First-principles data

formula & space group & functional & theoretical density [g/cc] & total DOS at the Fermi energy [per eV per atom] \\
\hline
iridium gallium silicide IrGaSi & F4̄3m & PBEsol & 10.03 & 0.55 \\